Calculated properties

At the hybrid DFT (HSE06) level, an As-for-Si substitution next to a Mg-for-Si substitution in 4H-carborundum (4H polytype, charge +1, spin 1, on the hexagonal site of Si and the quasi-cubic site of Si, about Cs symmetry, nucleus: Mg with 4 C at 2.07 to 2.13 Å, part of the defect, 2.13 Å from the atom with the most spin) (remark: the isotropic part lacks core polarization) shows an A_iso(²⁵Mg) of 8.93 MHz and a ²⁵Mg axial hyperfine parameter b (A∥ = a + 2b) of 1.84 MHz.

At the PBEsol on rescaled RPBE geometries level, diffusion of interstitial P in nickel (space group Fm3̄m, no. 225) (ferromagnetic) (remark: not checked against measurements) shows an activation barrier for 3D migration neglecting zero-point vibrational energy of 1.08 eV and an energy barrier to diffusion in 3D with zero-point vibrational energy from RPBE of 1.05 eV.

At the PBEsol ΔSCF on r2SCAN+rVV10 geometries level, an O atom (in C2F3O2; bonded to C, and to In of the surface; one of 2 alike) of the adsorbed product of the step OH* + CF3COOH → O2CCF3* + H2O on In₂O₃(111) (bixbyite, hydroxylated, bridging OH: 3.4 nm⁻²) (coverage 0.56 per nm²) (remark: its lab check passed, but had no case like this; the product may have lower forms) shows an EB(O 1s) (adsorbate-free surface E_vac = 0, calibrated to one experimental line) of 536.67 eV and an O 1s BE shift from the substrate signal of 2.62 eV.

According to HSE06 on r2SCAN geometries, an O atom (bonded to 3 Ga at 1.88 to 1.90 Å) (the higher in coupling of 2 such) in amorphous In-Ga mixed oxide with a molar In-to-Ga ratio of 1:5 (defect-free, quenched sample 7) (remark: such values missed their lab check; a learned potential made the glass) has an electric quadrupole coupling constant C_Q of the O-17 nucleus of 6.71 MHz.

At the DFT (PBEsol) level, the band of the in-plane vibration of H bonded to three Mo (mixed with the up-and-down vibration of H bonded to three Mo; the higher in wavenumber of 2 such; one mode per cell) at the reacting site after the step H2O → OH* + H* (H2O dissociates at a bond to H) on Mo(110), with half a layer of O in threefold hollows (2×1) (1.1 nm² cell) (remark: not checked against measurements; the product may have lower forms) shows an infrared intensity I⊥ (per cell, field perpendicular to the surface plane) of 0.6 km/mol.

According to HSE06 + one-dimensional multiphonon theory, an Al-for-Si substitution next to a C-for-Si substitution in beta-trisilicon tetranitride (space group P6₃/m, no. 176) (net spin 1 μB at charge -2 and 0 μB at charge -3) (remark: the pair isn't bound at some charges; from an extrapolated curve; other routes probably dominate; such values missed their lab check badly, and real capture can be far faster) has a direct NMP hole capture cross section, 300 K, charge state -3 of 3.3e-22 cm², a direct NMP hole capture cross section, 150 K, charge state -3 of 4.1e-22 cm², a direct NMP hole capture cross section, 450 K, charge state -3 of 6.2e-22 cm², a nonradiative hole capture coefficient at 300 K, direct multiphonon emission, for a centre initially in charge state -3 of 3.8e-15 cm³/s and a thermal activation energy of σp near 300 K, hole capture by the defect in charge state -3 of 0.02 eV.

At the LDA on r2SCAN+rVV10 geometries level, a wurtzite-phase Al₀.₆₇Sc₀.₃₃N(0001) layer between two platinum (111) contacts held at the same potential (8 cation planes thick, ordered alloy with zigzag chains of the rarer cation, fcc Pt strained to fit the film, abrupt single-domain model, with 1 N removed and 1 O added for each outermost cation at its top interface, polarized toward the top interface) (remark: not checked against measurements; a band edge is near the Fermi level in r2SCAN+rVV10, so carriers may spill into the film) shows a shift in the top-electrode electron injection barrier, referenced to the stoichiometric interface of -2.09 eV.

At the rev-vdW-DF2 level, an ordered monolayer of the alkyne C14H26 (R-C≡CH → RCC* + ½ H2, R = dodecyl) on bare (111)-oriented rhodium surface (5.36 molecules per nm², 1 per cell) (remark: this kind of calculation missed its lab check) shows a monolayer thickness (top atom of the uncoated surface to top atom of the molecules, excluding H) of 17.2 Å.

According to RPBE//r2SCAN+rVV10, the removal of one surface atom as IrO2(g) on iridium (100) surface, bare before adsorption, with 3.4 × 10¹⁴ O atoms/cm² adsorbed (1.18 nm² cell) (remark: not checked against measurements; an upper bound) has a ΔE_removal at the most favorable site found, with any ligands drawn from the surface of 4.93 eV.

At the HISS level, a F-for-O substitution next to a missing Ga atom in monoclinic gallia (on the Ga site with 4 O neighbours at a mean 1.84 Å and the O site with 3 Ga neighbours at a mean 1.91 Å, net spin 2 μB at charge 0 and 1 μB at charge -1) (remark: this method missed its lab check) shows an acceptor level (0/−1) above Ev of 1.71 eV and an acceptor level (0/−1) below Ec of 3.69 eV.

At the HSE06 on r2SCAN geometries level, an O atom (bonded to 3 In and 1 Ga at 1.90 to 2.42 Å) in amorphous In-Ga oxide (In:Ga = 2:1) (defect-free, quenched sample 5) (remark: such values missed their lab check; a learned potential made the glass) shows an electric quadrupole coupling constant C_Q of the O-17 nucleus of -3.60 MHz.

At the r2SCAN with half a core hole level, the O atom (of those within 4 Å) whose 1s level changes most at an O vacancy (charge +2) in amorphous In-Ga-Zn oxide (In:Ga:Zn = 1:3:2) (remark: such values missed their lab check; a learned potential made the glass; some sites include a lasting rearrangement of the glass) shows an O K-edge onset (σ = 0.25 Mb, 1 eV broadening, calibrated to expt. ZnO peak, avg. of 33 sites) of 532.10 eV, an O K-edge onset (σ = 0.25 Mb, 1 eV broadening, calibrated to expt. ZnO peak, min. of 33 sites) of 531.11 eV, an O K-edge onset (σ = 0.25 Mb, 1 eV broadening, calibrated to expt. ZnO peak, max. of 33 sites) of 533.27 eV and a spread (1 s.d.) of the X-ray absorption onset at the oxygen K edge among 33 sites of 0.54 eV.